DFT results

Au3Cu2In (Cmmm), (010) surface, 19.4 Å film by r²SCAN+SOC => density of states within about 0.2 eV of the Fermi energy 0.305 states/eV per atom
tetragonal RuRhNi<sub>2</sub>(100) slab (I-4m2), 7.2 Å thick by BLYP => density of states within about 0.2 eV of the Fermi energy 1.779 states/eV per atom
Y<sub>3</sub>PSe<sub>2</sub>, (10-10)-oriented film, ~14 Å thick ({211} of the parent cubic lattice), outermost Y replaced by La by HISS => density of states within about 0.2 eV of the Fermi energy 0.310 states/eV per atom
tetragonal Pd<sub>4</sub>Bi<sub>3</sub>(101) slab (I4/mmm), 7.0 Å thick by r²SCAN => density of states within about 0.2 eV of the Fermi energy 0.451 states/eV per atom
Ni3AuSb8 (R-3), (0001) surface, 3.6 Å film by GGA-PBEsol (remark: doubtful) => density of states within about 0.2 eV of the Fermi energy 0.486 states/eV per atom
VMo<sub>11</sub>, (001)-oriented film, thickness ≈ 13 Å, indexed as {110} in the underlying cubic cell by optB88-vdW => density of states within about 0.2 eV of the Fermi energy 0.725 states/eV per atom
YAg2Al (Fm-3m), (110) surface, 4.8 Å film by GGA-PBEsol => density of states within about 0.2 eV of the Fermi energy 0.514 states/eV per atom
TaGe2 (P6222), (11-20) surface, 4.1 Å film by GGA-PBEsol (remark: doubtful) => density of states within about 0.2 eV of the Fermi energy 0.546 states/eV per atom
rhombohedral BaAgZn<sub>2</sub>(11-20) slab (R3m), 11.2 Å thick by LDA => density of states within about 0.2 eV of the Fermi energy 0.679 states/eV per atom
Ir2In5, (001) film, about 11 Å thick by HSE => density of states within about 0.2 eV of the Fermi energy 0.293 states/eV per atom
Nb<sub>3</sub>WMo<sub>2</sub>, (001)-oriented film, ~14 Å thick ({110} of the parent cubic lattice), outermost Mo replaced by Si by GGA-PBEsol => density of states within about 0.2 eV of the Fermi energy 0.783 states/eV per atom
tetragonal MnPt<sub>7</sub>Si<sub>2</sub>(100) slab (I4/mmm), 7.9 Å thick by r²SCAN (remark: not the ground state) => density of states within about 0.2 eV of the Fermi energy 0.550 states/eV per atom, spin polarization ratio near the Fermi energy -5.87 %, largest single-site spin moment (m<sub>max</sub>) 4.370 μ_B